Computed values

| Formula | Space group | Case | Functional | Remark | Electron work function [eV] |
|---|---|---|---|---|---|
| Ni1 Ti1 (100) | P2_1/m | slab thickness = 8.4 Å | HSE06 | - | 3.00 |
| Au1 Sn2 (001) | C2/c | slab thickness = 8.6 Å | HISS | - | 4.61 |
| Au2 Zn3 (11-20) | P-3m1 | slab thickness = 8.6 Å | r²SCAN+D3(BJ) | - | 4.60 |
| Cu2 Ni1 Sn4 (010) | C2/m | slab thickness = 8.2 Å | r²SCAN+rVV10 | - | 4.62 |
| Pt3 Zn2 (10-11) | R-3m | slab thickness = 9.7 Å | r²SCAN | - | 4.90 |
| Ir4 Ni1 (10-11) | R-3m | slab thickness = 4.6 Å | HSE06 | - | 5.28 |
| Al1 Mg4 Pd1 (100) | I422 | slab thickness = 6.7 Å | MS-B86bl | - | 3.16 |
| Al3 Mg1 Ru2 (110) | P4/mmm | slab thickness = 8.7 Å | HSE06 | - | 4.42 |
| CaPtH4 | - | (001) film, about 10 Å thick (on the ordered crystal's own axes), with Br for the outermost H | HSE06 | doubtful: this k-mesh is coarse for a metal | 3.26 |
| Rh3Zn2Sb | P-3m1 | (11-20) surface, 4.3 Å film | PBEsol | - | 4.73 |
| MnAlTe4 | P2/m | sheet, 2 layers | optB88-vdW | - | 5.23 |
| Au1 Pd8 Sn2 (001) | Immm | slab thickness = 12.0 Å | r²SCAN+rVV10 | - | 4.86 |
| La1 O6 Ru1 Sb1 (11-20) | P312 | slab thickness = 7.9 Å | PBEsol | - | 5.20 |
| C2 Nb3 Ta1 (100) | Pmn2_1 | slab thickness = 7.7 Å | r²SCAN | - | 3.35 |
| In3Sn | Pm-3m | (111) surface, 10.8 Å film | HSE06 | - | 3.72 |
| La2 Pd1 Pt3 Sn2 (11-20) | P3m1 | slab thickness = 4.6 Å | PBEsol | - | 3.36 |
| C1 N2 Nb3 (10-10) | P-62m | slab thickness = 13.3 Å | PBEsol | - | 3.95 |
| Ni1 Ru1 Sc2 (110) | P4/mmm | slab thickness = 9.0 Å | r²SCAN | - | 3.99 |
| Al1 Cu11 (10-10) | P-62m | slab thickness = 11.4 Å | r²SCAN | - | 4.41 |
| BaRu2As2 | - | (101) film, about 8 Å thick (on the ordered crystal's own axes), with Bi for the outermost As | WC | - | 4.17 |
| TaSn3S8 | C2/m | sheet, 1 layer | r²SCAN | - | 5.57 |
| Al1 Au2 Pd2 (110) | I4/mmm | slab thickness = 8.2 Å | r²SCAN | - | 4.89 |
| Ag1 Ca2 N1 (001) | Cmcm | slab thickness = 9.8 Å | PBEsol | - | 2.83 |
| Sc1 Zn6 Zr2 (10-10) | P6/mmm | slab thickness = 19.2 Å | r²SCAN+rVV10 | - | 4.50 |